First-principles data

Q: What does DFT (PBEsol) give for the (001) surface of monoclinic LiBeN (space group No. 14) (film 11.8 angstroms in thickness)?
A: The CBM depth below vacuum is 3.54 eV.